We ran r2SCAN+rVV10 on the band of the Si-O stretch of OH bonded to Hf and Si (one mode per cell) at the reacting site before the step O-HfI3* + H2O → O-HfI2(OH)* + HI (earlier: HfI4 binds at O-H and loses I as HI) on α-cristobalite SiO2(101) with 4.9 single silanols per nm² (1.6 nm² cell) (remark: such values missed their lab check in r2SCAN+rVV10; less sure, as it couples to atoms that were held) and found that its band position (harmonic approximation) is 817 cm-1 and its harmonic wavenumber with deuterium substituted for hydrogen is 803 cm-1.

We ran r2SCAN on r2SCAN+rVV10 geometries on a C atom (bonded to 3 C and Pt) of intact adsorbed Pt(MeCp)Me3 on hydroxylated m-ZrO$_2$(-111) slab with 4.5 bridge-bonded OH per nm² of surface (coverage 0.75 per nm²) and found that its Bader charge on C in the ground state is -0.07 e, its Bader charge of C with the core hole (hole charge included) is -1.20 e and its core-hole-induced increase in the adsorbate's Bader electron count (overestimates CT) is 0.09.

We ran ωB97M-V/SMD//B3LYP-D4 on the aqueous cleavage of the Si-F bond of Si(OH)3-F by water (1 further explicit water, in pure water, associative path) (remark: this method missed its lab check; in ωB97M-V/SMD it lies below a neighboring minimum, so is no barrier from that side) and found that its ΔG of TS1 for Si-O bond formation at 25 °C with respect to the separate reactants is 34.2 kJ/mol.

We ran transition-state theory with Eckart tunneling on PBE0-D3(BJ)//ωB97X-D3(BJ) on the gas-phase protolysis IrCl3 + (CH3)3CNH2 → Ir((CH3)3CNH)Cl2 + HCl (remark: the same calculation in ωB97M-V missed its lab check on rates; needs a change of spin, so may be far slower; overstated, as the saddle lies below the reactants; the pair may be trapped as a complex; strong spin-orbit coupling is left out) and found that its log10(k$_∞$/cm³ molecule⁻¹ s⁻¹) at 100 °C on the triplet surface is -12.8, its log10(k$_∞$/cm³ molecule⁻¹ s⁻¹) at 200 °C on the triplet surface is -13.3, its log10(k$_∞$/cm³ molecule⁻¹ s⁻¹) at 300 °C on the triplet surface is -13.6 and its log10(k$_∞$/cm³ molecule⁻¹ s⁻¹) at 400 °C on the triplet surface is -13.8.

When the reaction Ti(N(CH3)2)4* → Ti(CH3NCH2)(N(CH3)2)3* + H* on Si-terminated C54-TiSi2(111) precovered with 7.7 CH3 per nm² (1.82 nm² cell) is calculated with harmonic transition-state theory on RPBE//rev-vdW-DF2 (remark: the surface itself rearranges; may be too fast, as any rise to the separated fragments isn't counted; the reactant is unbound in this method, so this means little), the log10 of the forward rate coefficient in s⁻¹ at 200 °C is -9.6, the log10 of the forward rate coefficient in s⁻¹ at 300 °C is -5.9 and the log10 of the forward rate coefficient in s⁻¹ at 400 °C is -3.2.

We ran r2SCAN+rVV10 on ZrO$_2$ in the polar orthorhombic Pca2_1 structure with La replacing 6.25% and Sc replacing 6.25% of the cations, charge-balanced by vacancies on 3.12% of the O sites (stress-free, one quasi-random Zr28La2Sc2O62 cell) (remark: a more distorted form of the stress-free polar phase is lower) and found that its mass density ρ is 5.880 g/cm³ and its effective polar vibrational mode frequency is 289 cm-1.

When an O atom (bonded to 2 In and 2 Zn; 3.26 Å from the defect) at an O vacancy (charge 0; the missing O was bonded to 3 In and 1 Zn; nearest metals Zn at 1.9 Å, In at 1.9 Å, In at 2.1 Å, In at 2.3 Å and Ga at 3.3 Å) in amorphous In-Ga-Zn-O (In:Ga:Zn = 2:1:3) is calculated with LAK on r2SCAN geometries (remark: such values missed their lab check; a learned potential made the glass), the oxygen-17 quadrupolar coupling C_Q is -3.55 MHz.

We ran RPBE//rev-vdW-DF2 on the dissociation of adsorbed AlBr$_2$ into adsorbed AlBr and Br on Mo(110) (remark: this method puts whole depositions too far uphill) and found that its reaction energy at infinite separation of the adsorbed species is -0.87 eV.

We ran hybrid DFT (HSE06) on C on the O site in ordered Hf$_{0.5}$Zr$_{0.5}$O$_2$ (Pc) (on the O site with 1 Hf + 2 Zr neighbours at a mean 2.11 Å, net spin 0 μB at charge 0 and 1 μB at charge -1, in a metastable form at charge -1) (remark: one charge is never the lowest (negative U); a lower electronic state was found; such values missed their lab check) and found that its ΔE$_{rel}$ at q = 0, initial geometry q = -1 is 1.51 eV.

We ran rev-vdW-DF2 on r2SCAN+rVV10 geometries on the reaction Ta-O + H2S → Ta-SH + H-O of one molecule with one Ta-O bond in a-Ta$_2$O$_5$ (at one 2.01 Å bond picked for a low transition state, with the attacked Ta bonded to 5 O, and the leaving O to 3 Ta at angles of 100° and 141° to the bond) (remark: not checked against measurements; a learned potential made the glass; the search is unsure in glasses with a metal) and found that its initial-state energy (molecule next to the bond) referenced to the free gas and the bare glass is 0.03 eV.

We ran DFT (r2SCAN) on an unsupported nanowire of diameter 1.06 nm with its axis along [0001], made of trigonal Al$_3$Ni$_2$ (P-3m1) (32 atoms per repeat, as Al19Ni13, 300 K, current along the wire, by projection on atomic spheres) and found that its ballistic conductance fraction at undercoordinated sites is 70.0 %.

When randomly distributed C interstitials in cubic AlCo (Pm-3m) (2.8 per 100 lattice sites, begun with parallel moments) is calculated with r2SCAN on PBEsol geometries (remark: this functional tends to overestimate metals' moments), the density of states at the Fermi level is 0.29 states/(eV atom).

When Mg on C's site next to interstitial H in C (Fd-3m) (charge +1, spin 1, about C3v symmetry, nucleus: C with 4 C at 1.47 to 1.56 Å, 1.47 Å from the atom with the most spin, mean of 6 alike) is calculated with PBEsol on HSE06 geometries, the carbon-13 contact hyperfine coupling is -5.03 MHz, the b(¹³C) (where A∥ = a + 2b) is 1.36 MHz and the integrated spin magnetization in the atom's Voronoi volume is 0.017 electrons.

We ran r2SCAN on HSE06 geometries on a pair made of Mg on the Hf site and S on the O site in baddeleyite-type HfO$_2$ (charge -1, spin 1/2, on the O site with 3 Hf at a mean 2.08 Å, about C1 symmetry, nucleus: S with 1 O at 2.31 Å, 1 Mg at 2.36 Å and 3 Hf at 2.47 to 2.88 Å, part of the defect and with the most spin) (remark: this charge is never the stable one; the isotropic part lacks core polarization) and found that its isotropic hyperfine parameter a for ³³S is 81.2 MHz and its anisotropic ³³S hyperfine parameter b (A∥ = a + 2b) is 48.6 MHz.

When the reaction HCOOH* → HCO* + OH* on Ir(111) precovered with 1.2 (EtCp) per nm² (1.61 nm² cell) is calculated with r2SCAN+rVV10//rev-vdW-DF2 (remark: not checked against measurements), the reaction energy at infinite separation of the adsorbed species is -0.06 eV.

When an F atom (in F5W; bonded to W, and to Ti of the surface; one of 4 alike) of the adsorbed product of the step WF6 → WF5* + F* on bare TiN(100) surface (coverage 0.86 per nm²) is calculated with PBEsol ΔSCF on r2SCAN+rVV10 geometries (remark: not checked against measurements; the program warned about the relaxation's electronic state; the product may have lower forms), the F 1s binding energy shift relative to F bonded to W in gas-phase WF$_6$ (work function of the adsorbate-free surface added) is -5.31 eV.